compound & symmetry & theory & remark & result \\
\hline
Ga2CuLiSe4 & I-42m & PBEsol & - & elastic constant C13 43.16 GPa; elastic constant C33 75.66 GPa; elastic constant C44 30.08 GPa; Poisson's ratio (Hill average) 0.310 \\
LaYO2Te & I4mm & PBEsol & - & elastic constant C13 43.72 GPa; elastic constant C33 118.6 GPa; elastic constant C44 18.68 GPa; Poisson's ratio (Hill average) 0.303; longitudinal speed of sound in a polycrystal 4.460 km/s; transverse speed of sound in a polycrystal 2.371 km/s \\
HfPd2Cu & P4/mmm & PBEsol & - & elastic constant C13 116.9 GPa; elastic constant C33 337.4 GPa; elastic constant C44 66.20 GPa; Poisson's ratio (Hill average) 0.348 \\
NiSr4O6 & R-3c & PBEsol & - & elastic constant C13 56.00 GPa; elastic constant C33 217.5 GPa; elastic constant C44 53.18 GPa; Poisson's ratio (Hill average) 0.264 \\
La2CrAl3 & P63/mmc & PBEsol & - & elastic constant C13 46.00 GPa; elastic constant C33 143.8 GPa; elastic constant C44 54.39 GPa; largest spin moment on one atom 2.833 μB; Poisson's ratio (Hill average) 0.216; longitudinal speed of sound in a polycrystal 4.989 km/s \\
ReCsCl6 & R-3 & PBEsol & - & elastic constant C13 5.45 GPa; elastic constant C33 25.31 GPa; elastic constant C44 3.87 GPa; largest spin moment on one atom 1.248 μB; Poisson's ratio (Hill average) 0.308; longitudinal speed of sound in a polycrystal 2.060 km/s \\
AgYOSe & R-3m & PBEsol & - & elastic constant C13 78.22 GPa; elastic constant C33 145.3 GPa; elastic constant C44 62.15 GPa; Poisson's ratio (Hill average) 0.318; longitudinal speed of sound in a polycrystal 4.810 km/s; transverse speed of sound in a polycrystal 2.487 km/s \\
NaCsPH & P3m1 & PBEsol & - & elastic constant C13 8.17 GPa; elastic constant C33 19.89 GPa; elastic constant C44 8.61 GPa; Poisson's ratio (Hill average) 0.254 \\
Cd3MgSeTe3 & P3m1 & PBEsol & - & elastic constant C13 29.30 GPa; elastic constant C33 68.48 GPa; elastic constant C44 10.85 GPa; Poisson's ratio (Hill average) 0.359; longitudinal speed of sound in a polycrystal 3.345 km/s; transverse speed of sound in a polycrystal 1.569 km/s \\
AgRh2Si & P4/mmm & PBEsol & - & elastic constant C13 150.3 GPa; elastic constant C33 252.5 GPa; elastic constant C44 86.25 GPa; Poisson's ratio (Hill average) 0.327; longitudinal speed of sound in a polycrystal 5.437 km/s; transverse speed of sound in a polycrystal 2.756 km/s \\
Fr5HF4 & I4/m & PBEsol & - & elastic constant C13 10.12 GPa; elastic constant C33 40.84 GPa; elastic constant C44 6.78 GPa; Poisson's ratio (Hill average) 0.299; longitudinal speed of sound in a polycrystal 2.204 km/s; transverse speed of sound in a polycrystal 1.180 km/s \\
RbSn2Cl5 & I4/mcm & PBEsol & - & elastic constant C13 8.60 GPa; elastic constant C33 17.77 GPa; elastic constant C44 9.13 GPa; Poisson's ratio (Hill average) 0.238 \\
RhCo3Y2 & R-3m & PBEsol & not the ground state & elastic constant C13 79.72 GPa; elastic constant C33 137.7 GPa; elastic constant C44 51.78 GPa; highest zone-centre vibration of the computed cell 261.2 cm⁻¹; largest spin moment on one atom 0.937 μB; Poisson's ratio (Hill average) 0.325 \\
Ni2PdPtFe6 & P4mm & PBEsol & - & elastic constant C13 171.3 GPa; elastic constant C33 265.9 GPa; elastic constant C44 108.2 GPa; largest spin moment on one atom 2.850 μB; Poisson's ratio (Hill average) 0.319 \\
VMnYSi2 & I-4m2 & r2SCAN & doubtful & elastic constant C13 59.03 GPa; elastic constant C33 222.1 GPa; elastic constant C44 80.81 GPa; largest spin moment on one atom 3.182 μB; Poisson's ratio (Hill average) 0.246 \\
Cs3H2F & I4/mmm & PBEsol & - & elastic constant C13 4.68 GPa; elastic constant C33 33.01 GPa; elastic constant C44 6.17 GPa; Poisson's ratio (Hill average) 0.244; longitudinal speed of sound in a polycrystal 2.502 km/s; transverse speed of sound in a polycrystal 1.456 km/s \\
Ni2Pd & P-3m1 & PBEsol & - & elastic constant C13 133.8 GPa; elastic constant C33 366.6 GPa; elastic constant C44 73.29 GPa; largest spin moment on one atom 0.753 μB; Poisson's ratio (Hill average) 0.322; longitudinal speed of sound in a polycrystal 5.664 km/s \\
Mn4FeNi5 & P4/mmm & PBEsol & - & elastic constant C13 176.5 GPa; elastic constant C33 199.6 GPa; elastic constant C44 123.1 GPa; largest spin moment on one atom 3.430 μB; Poisson's ratio (Hill average) 0.357; longitudinal speed of sound in a polycrystal 5.584 km/s \\
barium metatantalate & P-31m & PBEsol & - & elastic constant C13 52.20 GPa; elastic constant C33 93.34 GPa; elastic constant C44 30.85 GPa; Poisson's ratio (Hill average) 0.324; longitudinal speed of sound in a polycrystal 4.540 km/s; transverse speed of sound in a polycrystal 2.317 km/s \\